DFT results

| formula | symmetry | system | method | remark | result |
|---|---|---|---|---|---|
| tetragonal C2Y | #139 | boron dopant on a carbon site, 1 in every 16 substituted | DFT (r2SCAN) | - | substitution energy 0.5 eV |
| BaMgBiF (barium magnesium bismuth fluoride) | #129 | (100) surface, 13.9 Å slab | HISS+SOC | - | electron affinity 2.2 eV |
| intermetallic TiNb2Mo | #216 | - | r2SCAN+rVV10 | - | DOS within ~0.2 eV of EF 1.468 states/eV per atom; avg. Fermi velocity vF 4.595 10⁵ m/s |
| Ag3SnSb (silver tin antimonide) | #11 | - | hybrid DFT (HSE06) | - | theoretical energy band gap 0.0 eV |
| YSc2N | R-3m | - | SevenNet-0 (machine-learned potential) | - | compression modulus 85 GPa |
| CoMnS3 (cobalt manganese sulfide) | #11 | (100) surface, 22.6 Å slab | DFT (PBEsol) | - | DOS within ~0.2 eV of EF 0.508 states/eV per atom; spin polarization near the Fermi level -6.42 %; maximum spin magnetic moment on a single atom 2.611 μB |
| Al6P5As | C2 | - | rVV10 | doubtful: it includes the strain energy of another functional's geometry | formation energy from the elements -0.6 eV/atom |
| CGe6Si | #8 | (010) surface, 3.8 Å slab | HISS | - | electron affinity 4.2 eV |
| Fr2Se (francium selenide) | #225 | (110) surface, 8.9 Å slab | DFT (r2SCAN) | - | E_surf 0.2 J/m2 |
| intermetallic FeNi5 | #123 | - | r2SCAN+rVV10 | - | atomic volume 11 Å^3/atom |
| ZrGa2-type Al2Ti | - | copper dopant on an aluminum site (site 3 of 3), 1 in every 24 substituted | DFT (PBEsol) | - | substitution energy 0.4 eV |
| CdMn2Br6 | - | sheet | DFT (LDA) | - | maximum spin magnetic moment on a single atom 4.779 μB |